Q: What does r2SCAN with independent particles and HSE06's gap, at 589 nm give for triclinic Be2Si5H10 (P-1)?
A: The birefringence at 589 nm, if that lies below the direct gap is 0.485 and the refractive index at 589 nm, if that lies below the direct gap is 2.00.

Task: estimate the r2SCAN with independent particles and HSE06's gap, at 589 nm result for triclinic Hg2Mo2O7 (P-1).
Answer: birefringence at 589 nm, if that lies below the direct gap 0.461 and refractive index at 589 nm, if that lies below the direct gap 2.53

Q: What does r2SCAN with independent particles and HSE06's gap, at 589 nm give for cubic LuBi3O6 (Ia-3)?
A: The birefringence at 589 nm, if that lies below the direct gap is 0.000 and the refractive index at 589 nm, if that lies below the direct gap is 2.48.

Q: What does r2SCAN with independent particles and HSE06's gap, at 589 nm give for tetragonal LaZn2NbN4 (I-42m)?
A: The birefringence at 589 nm, if that lies below the direct gap is 0.105 and the refractive index at 589 nm, if that lies below the direct gap is 2.82.

Q: What does r2SCAN with independent particles and HSE06's gap, at 589 nm give for YSiHBrF3 (P2/m)?
A: The birefringence at 589 nm, if that lies below the direct gap is 0.294 and the refractive index at 589 nm, if that lies below the direct gap is 1.76.

Q: What does r2SCAN with independent particles and HSE06's gap, at 589 nm give for Hg2WO4 (Pc)?
A: The birefringence at 589 nm, if that lies below the direct gap is 0.541 and the refractive index at 589 nm, if that lies below the direct gap is 2.50.

Q: What does r2SCAN with independent particles and HSE06's gap, at 589 nm give for monoclinic mercurous molybdate (Pc)?
A: The birefringence at 589 nm, if that lies below the direct gap is 0.543 and the refractive index at 589 nm, if that lies below the direct gap is 2.52.

Q: What does r2SCAN+rVV10 with independent particles and HSE06's gap, at 589 nm give for orthorhombic indium monosulfide?
A: The birefringence at 589 nm, if that lies below the direct gap is 0.609 and the refractive index at 589 nm, if that lies below the direct gap is 3.22.

Task: estimate the r2SCAN with independent particles and HSE06's gap, at 589 nm result for Be4Si11H21 (P-1).
Answer: birefringence at 589 nm, if that lies below the direct gap 0.507 and refractive index at 589 nm, if that lies below the direct gap 2.14

Task: estimate the r2SCAN with independent particles and G0W0's gap, at 589 nm result for triclinic K6(XeO6)(O2) (P-1).
Answer: birefringence at 589 nm, if that lies below the direct gap 0.049 and refractive index at 589 nm, if that lies below the direct gap 1.60

Q: What does r2SCAN with independent particles and HSE06's gap, at 589 nm give for monoclinic Mg2AuAlO4 (P2/m)?
A: The birefringence at 589 nm, if that lies below the direct gap is 0.463 and the refractive index at 589 nm, if that lies below the direct gap is 2.36.

Q: What does r2SCAN with independent particles and HSE06's gap, at 589 nm give for triclinic Tl4CdNb2O8 (P-1)?
A: The birefringence at 589 nm, if that lies below the direct gap is 0.027 and the refractive index at 589 nm, if that lies below the direct gap is 2.18.

Q: What does r2SCAN with independent particles and HSE06's gap, at 589 nm give for hexagonal KNbO2 (P63/mmc)?
A: The birefringence at 589 nm, if that lies below the direct gap is 1.357 and the refractive index at 589 nm, if that lies below the direct gap is 3.15.

Q: What does r2SCAN with independent particles and HSE06's gap, at 589 nm give for monoclinic Mg2AsI6Br (C2/m)?
A: The birefringence at 589 nm, if that lies below the direct gap is 0.225 and the refractive index at 589 nm, if that lies below the direct gap is 2.37.

Q: What does r2SCAN with independent particles and HSE06's gap, at 589 nm give for monoclinic LiMgAuAl2O5 (P21/m)?
A: The birefringence at 589 nm, if that lies below the direct gap is 0.406 and the refractive index at 589 nm, if that lies below the direct gap is 2.31.

Q: What does r2SCAN+rVV10 with independent particles and HSE06's gap, at 589 nm give for monoclinic Zn4Sn2SeS3Cl8 (P2/c)?
A: The birefringence at 589 nm, if that lies below the direct gap is 0.021 and the refractive index at 589 nm, if that lies below the direct gap is 2.10.

Q: What does r2SCAN+rVV10 with independent particles and HSE06's gap, at 589 nm give for SnNbO4 (Cm)?
A: The birefringence at 589 nm, if that lies below the direct gap is 0.029 and the refractive index at 589 nm, if that lies below the direct gap is 2.51.

Q: What does r2SCAN with independent particles and HSE06's gap, at 589 nm give for rock-salt thallium bromide (Fm-3m)?
A: The birefringence at 589 nm, if that lies below the direct gap is 0.000 and the refractive index at 589 nm, if that lies below the direct gap is 2.28.

Q: What does r2SCAN with independent particles and HSE06's gap, at 589 nm give for 4H-GaN (P63mc)?
A: The birefringence at 589 nm, if that lies below the direct gap is 0.016 and the refractive index at 589 nm, if that lies below the direct gap is 2.30.

Task: estimate the r2SCAN with independent particles and G0W0's gap, at 589 nm result for tetragonal aluminum antimonate (I41md).
Answer: birefringence at 589 nm, if that lies below the direct gap 0.081 and refractive index at 589 nm, if that lies below the direct gap 1.83

Q: What does r2SCAN with independent particles and HSE06's gap, at 589 nm give for orthorhombic Pb2ZnO3 (Cmc21)?
A: The birefringence at 589 nm, if that lies below the direct gap is 0.045 and the refractive index at 589 nm, if that lies below the direct gap is 2.22.

Task: estimate the r2SCAN with independent particles and HSE06's gap, at 589 nm result for tetragonal KGaSe2 (I-4m2).
Answer: birefringence at 589 nm, if that lies below the direct gap 0.009 and refractive index at 589 nm, if that lies below the direct gap 2.47

Task: estimate the r2SCAN with independent particles and HSE06's gap, at 589 nm result for hexagonal gallium monoxide (P63/mmc).
Answer: birefringence at 589 nm, if that lies below the direct gap 0.088 and refractive index at 589 nm, if that lies below the direct gap 2.28

Q: What does r2SCAN+rVV10 with independent particles and HSE06's gap, at 589 nm give for trigonal Mg3Te2I2 (P-3m1)?
A: The birefringence at 589 nm, if that lies below the direct gap is 0.056 and the refractive index at 589 nm, if that lies below the direct gap is 2.59.